Calculated properties

BaCdSb in #12
functional: r²SCAN+rVV10
calculated direct gap Eg,dir with spin-orbit coupling included: 0.88 eV

CrCo2Ni9 in #123
functional: DFT (r2SCAN)
magnetic moment per atom: 1.1 μB/atom

Y6SnAs3S2 in #12
functional: DFT (r2SCAN)
remark: metallic, and in good metals electrons carry most of the heat
B/G: 1.54
speed of longitudinal sound waves: 5.23 km/s
sound velocity vT (shear mode): 3.08 km/s
average elastic wave velocity vm: 3.42 km/s
Debye temp.: 350 K
minimum lattice thermal conductivity κ_min: 0.75 W/mK

LaBeTiN3 in P21/m
functional: DFT (r2SCAN)
La 5d orbital occupancy per atom: 1.3
centre of gravity of the occupied La 5d states with respect to the top of the valence band: -2.98 eV
La 4f orbital occupancy per atom: 0.3
centre of gravity of the occupied La 4f states with respect to the top of the valence band: -1.90 eV
Ti 3d orbital occupancy per atom: 2.1
centre of gravity of the occupied Ti 3d states with respect to the top of the valence band: -2.96 eV

Li4SnGeO6 in C2
functional: DFT (r2SCAN)
electron effective mass me* along the b direction: 0.44 m_0
electron effective mass me* at 6° from a: 0.46 m_0
effective mass of electrons at an angle of 6° to the normal of the ab plane: 0.58 m_0

SrMgPdZn2 in #44
functional: DFT (r2SCAN)
shortest Pd–Zn bond length: 2.57 Å
shortest Mg–Pd bond length: 2.64 Å
shortest Sr–Pd bond length: 3.27 Å

PdRe2O8 in #147
functional: r²SCAN+rVV10
shortest Re–O bond length: 1.70 Å
shortest Pd–O bond length: 2.15 Å

Au8In2Sb in #2
functional: DFT (r2SCAN)
Sb 5s orbital occupancy per atom: 1.8
centroid of the occupied Sb 5s PDOS (EF = 0): -9.46 eV
Sb 5p orbital occupancy per atom: 3.5
centroid of the occupied Sb 5p PDOS (EF = 0): -3.90 eV

Mo2Mn3Si in R-3m
functional: DFT (r2SCAN)
average atomic basin volume of molybdenum from Bader analysis: 15.6 Å3
average atomic basin volume of manganese from Bader analysis: 11.3 Å3
average atomic basin volume of silicon from Bader analysis: 13.9 Å3

Cs2GeBr2Cl4 in I4/mmm
functional: r²SCAN+rVV10
energy above hull (E_hull): 4 meV per atom
crystal binding energy relative to isolated atoms: 3.13 eV atom⁻¹
density: 3.88 g/cm³

BaAgTeSe3 in #11
functional: r²SCAN+rVV10
Ag 4d orbital occupancy per atom: 9.9
centroid of the occupied Ag 4d PDOS (EF = 0): -3.99 eV
Ba 5p orbital occupancy per atom: 6.0
centroid of the occupied Ba 5p PDOS (EF = 0): -13.38 eV
Te 5s orbital occupancy per atom: 1.9
centroid of the occupied Te 5s PDOS (EF = 0): -11.87 eV

VNi15Ge4 in #123
functional: DFT (r2SCAN)
hyperbolic window width: 0.00 eV
absorptive part ε2 of the interband dielectric function averaged from 800 to 2500 nm: 59

SrYPuO6 in #163
functional: DFT (r2SCAN)
magnitude of the Pu spin magnetic moment with spin-orbit coupling: 1.06 μ_B
total spin mag. moment incl. SO coupling: 0.96 μB per formula unit

C11H11CdN3O8 in #2
functional: r²SCAN+rVV10
band-gap shift per unit pressure: -164 meV/GPa
calculated change in band gap per unit volumetric strain: 2.60 eV
calculated derivative of the smallest direct gap with respect to ln V: 2.56 eV
bulk modulus −V(∂P/∂V): 15.9 GPa

Y3Pd4In2 in C2/m
functional: DFT (r2SCAN)
hyperbolic window width: 0.00 eV
absorptive part ε2 of the interband dielectric function averaged from 800 to 2500 nm: 38

Pd7AgGa2 in #139
functional: DFT (r2SCAN)
enthalpy of formation: -0.3 eV atom⁻¹

Tl2In3I5 in #12
functional: r²SCAN+rVV10
elastic stiffness C11: 21.8 GPa
elastic stiffness C12: 19.6 GPa
elastic stiffness C13: 12.2 GPa
elastic stiffness C22: 27.1 GPa
elastic stiffness C23: 7.0 GPa
elastic stiffness C33: 34.3 GPa

Zr2Rh5Sn in #55
functional: DFT (r2SCAN)
average atomic basin volume of zirconium from Bader analysis: 12.2 Å3
average atomic basin volume of rhodium from Bader analysis: 17.5 Å3
average atomic basin volume of tin from Bader analysis: 16.3 Å3

K2SrNb6F18 in #148
functional: DFT (r2SCAN)
electric field gradient (EFG) Vzz at potassium nuclei: 1.09 ×10²¹ V/m²
η of the EFG at K: 0.00
K quadrupolar coupling constant CQ (absolute value): 1.58 MHz
highest ν_NQR(K): 0.792 MHz
electric field gradient (EFG) Vzz at strontium nuclei: -0.091 ×10²¹ V/m²
η of the EFG at Sr: 0.00

La2GeS in #141
functional: r²SCAN+rVV10
N(EF): 0.21 per eV per atom

CsCuSc2S4 in #63
functional: DFT (r2SCAN)
electron effective mass m*: 1.10 m_0

La3Pd2Au4 in #12
functional: DFT (r2SCAN)
free-carrier plasma energy without interband screening: 3.94 eV
minimum unscreened ħω_p over polarizations: 3.42 eV
first (lowest) plasmon energy: 11.07 eV
plasmonic figure of merit −ε′/ε″ at 633 nm: 0.12
fraction of incident sunlight absorbed by an opaque specimen: 45 %
visible transmittance T_vis at a film thickness of 10 nm: 42 %

Ac3Al4Sn2 in C2/m
functional: DFT (r2SCAN)
dNN(Al–Al): 2.52 Å
shortest Al–Sn bond length: 2.68 Å
shortest Ac–Al bond length: 3.47 Å

LaPdGa11 in #12
functional: DFT (r2SCAN)
enthalpy of formation: -0.2 eV atom⁻¹

NiAs-type CuSn
functional: DFT (r2SCAN)
N(EF): 0.31 per eV per atom

FeNi8Si2 in Immm
functional: DFT (r2SCAN)
Fe 3d orbital occupancy per atom: 6.5
centroid of the occupied Fe 3d PDOS (EF = 0): -3.62 eV
Ni 3d orbital occupancy per atom: 8.9
centroid of the occupied Ni 3d PDOS (EF = 0): -2.13 eV
Si 3p orbital occupancy per atom: 3.2
centroid of the occupied Si 3p PDOS (EF = 0): -4.84 eV

CaY2Al9 in #166
functional: DFT (r2SCAN)
average atomic basin volume of calcium from Bader analysis: 14.8 Å3
average atomic basin volume of yttrium from Bader analysis: 17.3 Å3
average atomic basin volume of aluminum from Bader analysis: 20.9 Å3

WAs2 in #12
functional: DFT (r2SCAN)
bulk resistivity times mean free path along the axis where the product is largest: 39.3 ×10⁻¹⁶ Ω m²

AgScO2 in P63/mmc
functional: DFT (r2SCAN)
in-plane electron effective mass m*ab: 1.3 m_0
electron effective mass along c: 0.31 m_0

Ni2RhPt9 in #123
functional: DFT (r2SCAN)
magnitude of the Ni spin magnetic moment with spin-orbit coupling: 1.03 μ_B
magnitude of the Rh spin magnetic moment with spin-orbit coupling: 0.85 μ_B
magnitude of the Pt spin magnetic moment with spin-orbit coupling: 0.27 μ_B
total spin mag. moment incl. SO coupling: 5.12 μB per formula unit

Rb2LiGaCl6 in P-3m1
functional: r²SCAN+rVV10
shortest Ga–Cl bond length: 2.37 Å
shortest Li–Cl bond length: 2.49 Å
shortest Rb–Cl bond length: 3.46 Å

Sc4Ir3In in P4/mmm
functional: DFT (r2SCAN)
cell volume per atom: 18 Å^3/atom